First-principles data

Crystal & Symmetry & System & Functional & Calculated band gap [eV] \\
\hline
AuSrP & P-6m2, No. 187 & (11-20) face, 6.4 Å film & r2SCAN+SOC & 0.15 \\
anti-NiAs-type RhB & - & - & DFT (LDA) & 0.00 \\
VSiGe & P3$_2$12, No. 153 & - & DFT-HSE06 & 0.00 \\
ZrHfSbAs & P-3m1, No. 164 & (11-20) face, 3.9 Å film & rev-vdW-DF2 & 0.00 \\
BaRu2Ge2 & Fddd & (100) surface, 9.5 Å film & DFT-r2SCAN & 0.00 \\
GaPt$_2$Mg$_4$Ge & - & slab cut parallel to the (11-20) plane, about 11 Å thick (on the ordered crystal's own axes), with Cd for the outermost Mg & HISS & 0.00 \\
Ge$_5$S$_2$Se$_2$Te & R3m, No. 160 & (11-20) face, 5.9 Å film & DFT-HSE06 & 1.30 \\
Al$_2$Zn$_2$Ce & I4/mmm, No. 139 & - & v2-sregTM & 0.00 \\